{"formula": "(Sc, Ta) co-doped rutile TiO2 with 2 Sc and 2 Ta on Ti sites in 8 formula units", "case": "lowest arrangement found, stress-free, space group Imma, the ideal rutile cell's axes a ≤ b", "xc": "PBEsol on r2SCAN+rVV10 geometries", "remark": "not checked against measurements", "mean Born effective charge of Ta along a [e]": 7.58, "mean Born effective charge of Ta along b [e]": 7.58, "mean Born effective charge of Ta along c [e]": 7.34, "mean Born effective charge of O along a [e]": -2.87, "mean Born effective charge of O along b [e]": -2.87, "mean Born effective charge of O along c [e]": -3.40}